1. otherwise H-covered Si(001)-2×1, reaction GeH3* → GeH* + H2(g) (elimination from an adsorbed fragment; the group's H leaves with one of its own H atoms) at the two atoms of one dimer (Ge-GeH3 and Ge-H), 2.36 nm² cell: transition-state theory on ωB97M-V//r²SCAN+rVV10 with a CCSD(T) cluster correction (remark: not checked against measurements; a lower path may exist) decadic logarithm of the kinetic constant for passing over the barrier, k in s⁻¹, at 400 °C -1.0, decadic logarithm of the kinetic constant for passing over the barrier, k in s⁻¹, at 600 °C 2.3, decadic logarithm of the kinetic constant for passing over the barrier, k in s⁻¹, at 800 °C 4.4, decadic logarithm of the kinetic constant for passing over the barrier, k in s⁻¹, at 1000 °C 5.8